m-hafnia, P-on-O substitution (P_O), threefold-coordinated O site, charge state +1, P relaxed off-site into an interstitial–vacancy-like configuration by r2SCAN => distance r(P–Hf) to the 4th nearest Hf (counting atoms neighbouring P or its site before relaxation) 3.22 Å, longitudinal spring constant between phosphorus and its 4th nearest hafnium atom among the neighbors of its relaxed and initial positions 0.5 eV/Å²